Calculated properties

Crystal; Symmetry; Method; Result
MnSTe; F-43m; PET-OMat-S (machine-learned potential); ΔHf -0.49 eV atom⁻¹
VTlF3; Pm-3m; r2SCAN; effective mass of electrons 0.43 m_0